DFT results

Formula; Space group; Case; Method; Result; observed
Ba2CaMnO6; Fm-3m; -; DFT-PBEsol; "density of states within about 0.2 eV of the Fermi level 0.619 states/eV per atom; spin polarisation near the Fermi level 83.22 %; largest spin moment on one atom 1.128 μB"; -
Ag2Ti3; I4/mmm; -; HISS; density of states within about 0.2 eV of the Fermi level 0.713 states/eV per atom; -
Al3IrScSn2Y2; Amm2; -; DFT-r2SCAN; density of states within about 0.2 eV of the Fermi level 0.261 states/eV per atom; -
Cl6GaPd; P-1; -; DFT-PBEsol; density of states within about 0.2 eV of the Fermi level 0.618 states/eV per atom; -
GaNZr3; Cmcm; -; AM05; density of states within about 0.2 eV of the Fermi level 0.598 states/eV per atom; -
MnS2; P6_3mc; -1.2% biaxial strain in the (0001) plane; optPBE-vdW; "density of states within about 0.2 eV of the Fermi level 0.360 states/eV per atom; spin polarisation near the Fermi level -20.05 %; largest spin moment on one atom 2.826 μB; mean in-plane stress, positive in tension -1.148 GPa"; unstrained MnS2 (Pa-3): ordered moment 5 μB (for Mn, 4.2 K)
Au2InSn; P4/mmm; -; AM05+SOC; density of states within about 0.2 eV of the Fermi level 0.412 states/eV per atom; -
Mo2HfSe6; C2/m; -; rev-vdW-DF2; density of states within about 0.2 eV of the Fermi level 0.289 states/eV per atom; -
CuPd2Zr; I4/mmm; -4.5% biaxial strain in the (110) plane; DFT-PBEsol; "density of states within about 0.2 eV of the Fermi level 0.400 states/eV per atom; mean Fermi velocity 4.878 10⁵ m/s; energy relative to the unstrained cell 70.06 meV/atom; mean in-plane stress, positive in tension -16.36 GPa"; -
Ir2SnB2; I4/mmm; -; DFT-PBEsol; density of states within about 0.2 eV of the Fermi level 0.303 states/eV per atom; -
nickeline (AsNi); P6_3/mmc; +1.5% biaxial strain in the (10-10) plane; DFT (LDA); "density of states within about 0.2 eV of the Fermi level 0.564 states/eV per atom; mean Fermi velocity 5.447 10⁵ m/s; energy relative to the unstrained cell 3.644 meV/atom; mean in-plane stress, positive in tension 2.800 GPa"; -
InPbSb; P6_3mc; -; DFT-r2SCAN; density of states within about 0.2 eV of the Fermi level 0.353 states/eV per atom; -
B2 CdO; -; -; DFT-r2SCAN; "density of states within about 0.2 eV of the Fermi level 0.286 states/eV per atom; mean Fermi velocity 1.462 10⁵ m/s"; -
MoS6Ti2; -; 2D form, on the lattice of W2MoS6; DFT-PBEsol; density of states within about 0.2 eV of the Fermi level 0.710 states/eV per atom; -
Se2SnTe2Zr; C2/m; -; optB88-vdW; density of states within about 0.2 eV of the Fermi level 0.505 states/eV per atom; -
Hf3Te2; I4/mmm; -1.2% biaxial strain in the (001) plane; r2SCAN+D3(BJ); "density of states within about 0.2 eV of the Fermi level 0.357 states/eV per atom; energy relative to the unstrained cell 4.897 meV/atom; mean in-plane stress, positive in tension -2.883 GPa"; -
Pu4BiSb3; Pm-3m; -; v2-sregTM; "density of states within about 0.2 eV of the Fermi level 1.982 states/eV per atom; spin polarisation near the Fermi level 96.38 %; largest spin moment on one atom 5.016 μB"; -
Ni3PtV6; Amm2; -; DFT-r2SCAN; density of states within about 0.2 eV of the Fermi level 0.922 states/eV per atom; -
AlIn2PdRh2Zr3; Amm2; -2% biaxial strain in the (001) plane; BEEF-vdW; density of states within about 0.2 eV of the Fermi level 0.523 states/eV per atom; -
CaGa2MgNi; P4/mmm; at 3 GPa; LAK; density of states within about 0.2 eV of the Fermi level 0.437 states/eV per atom; -
Al2Co4FeW; R-3m; -; LAK; "density of states within about 0.2 eV of the Fermi level 0.294 states/eV per atom; spin polarisation near the Fermi level 99.90 %; largest spin moment on one atom 3.107 μB"; -
CoHf6Se2; P-62m; +2.4% uniaxial strain along [1-100]; OFR2; density of states within about 0.2 eV of the Fermi level 0.526 states/eV per atom; -
Ca2Co3Cd; R-3m; spins 120° order; HISS; "density of states within about 0.2 eV of the Fermi level 0.352 states/eV per atom; largest spin moment on one atom 1.911 μB"; -
Ni3Sb4; C2/m; -; DFT-PBEsol; density of states within about 0.2 eV of the Fermi level 0.482 states/eV per atom; -